Calculated properties

Task: estimate the r2SCAN with HSE06 band edges result for a H interstitial in petedunnite (CaZnSi2O6) (C2/c) (in the growth that favours it most).
Answer: formation energy in the +1 charge state with the Fermi level at the valence band maximum -1.87 eV and formation energy in the -1 charge state with the Fermi level at the valence band maximum 6.95 eV

Task: estimate the r2SCAN with HSE06 band edges result for a H interstitial in SrCuSeF (P4/nmm) (in the growth that favours it most).
Answer: formation energy in the +1 charge state with the Fermi level at the valence band maximum 1.39 eV, formation energy in the 0 charge state with the Fermi level at the valence band maximum 2.23 eV and formation energy in the -1 charge state with the Fermi level at the valence band maximum 3.70 eV

Q: What does r2SCAN with HSE06 band edges give for Si substituting for B in BaZn(BO3)F (P-6) (in the growth that favours it most)?
A: The formation energy in the +1 charge state with the Fermi level at the valence band maximum is -0.24 eV, the formation energy in the 0 charge state with the Fermi level at the valence band maximum is 2.83 eV and the formation energy in the -1 charge state with the Fermi level at the valence band maximum is 6.77 eV.

Q: What does r2SCAN with HSE06 band edges give for Zn substituting for Sc in scandium sesquiselenide (Fddd) (site 16g at 0.12 0.12 0.04, in the growth that favours it most)?
A: The formation energy in the +1 charge state with the Fermi level at the valence band maximum is 1.69 eV, the formation energy in the 0 charge state with the Fermi level at the valence band maximum is 1.55 eV and the formation energy in the -1 charge state with the Fermi level at the valence band maximum is 1.57 eV.